beryllium cadmium tin arsenide (BeCdSn2As4) (space group I-4, #82) was studied in PET-OMat-S+D3(BJ) (machine-learned potential), where its lowest optical phonon frequency at Γ (imaginary shown as negative) equals 50.95 cm-1, its average κ_L at 300 K equals 9.582 W/m·K, its κ_lat ⊥ c at 300 K equals 10.05 W/m·K, its lattice thermal conductivity in the c direction at 300 K equals 8.644 W/m·K and its lattice thermal conductivity (κ_xx + κ_yy + κ_zz)/3 at 300 K with one isotope per element equals 9.854 W/m·K.
zirconium iron nickel silicide (ZrFeNiSi2) (space group I-4m2, #119) was studied in PBEsol, where its lowest optical phonon frequency at Γ (imaginary shown as negative) equals 168.0 cm-1.
Within LAK, Mg2SeTe (space group R-3m) (-0.5% uniaxial strain along [1-100]) is found to have a strain energy E_s of 0.180 meV atom⁻¹ and an axial stress under uniaxial loading (tensile positive) of -0.463 GPa.
Within LDA, ZnAt2 (space group P42/nmc, #137) is found to have a second-order elastic constant C13 of 12.12 GPa, a second-order elastic constant C33 of 20.50 GPa, a second-order elastic constant C44 of 8.71 GPa and a Poisson's ratio (Voigt–Reuss–Hill average) of 0.300.
Within HISS, ordered Ta0.2Nb0.8N (space group P-6m2, #187) is found to have a N(E) within ~0.2 eV of E_F of 0.023 states/eV per atom.
yttrium copper tin selenide (YCuSnSe3) (space group Ama2, #40) was studied in PBEsol, where its m_h* (harmonic average over directions) equals 0.695 m₀ and its Γ-point frequency of the computational cell's topmost phonon branch equals 199.7 cm-1.
Within Tersoff (force field), wurtzite beryllia (space group P63mc, #186) (+2% biaxial strain in the (10-10) plane, other dimensions held) is found to have a strain energy E_s of 9.664 meV atom⁻¹ and a ⟨σ_∥⟩ (tension positive) of 10.01 GPa.
Within MS0, CaPdAu6 (space group I4/mmm) is found to have a N(E) within ~0.2 eV of E_F of 0.255 states/eV per atom.
Within r2SCAN, lutetium cobalt hydride (LuCoH6) (space group R-3m, #166) (+2.25% biaxial strain in the (0001) plane) is found to have an out-of-plane strain normal to (0001) of -1.133 %.
magnesium nickel oxide (Mg3NiO4) (space group Pm-3m, #221) (+3% uniaxial strain along [110], other dimensions held) was studied in HSE06, where its calculated band gap E_g equals 4.98 eV.
strontium scandate (space group Pnma, #62) was studied in r2SCAN, where its one-third of the trace of the high-frequency dielectric tensor equals 4.186 and its long-wavelength refractive index n_∞ averaged over polarisation directions equals 2.046.
Ge3Se4O2 (space group P1, #1) (+2.4% biaxial strain in the (010) plane) was studied in r2SCAN, where its strain energy E_s equals 5.497 meV atom⁻¹ and its ⟨σ_∥⟩ (tension positive) equals 1.536 GPa.